- ordered Na$_{0.8}$Li$_{0.2}$F [I4/mmm, No. 139], biaxial ε$_∥$ = -1%, (001) plane: PBE energy relative to the unstrained structure 0.807 meV/atom, mean in-plane stress σ$_∥$ (positive = tensile) -1.084 GPa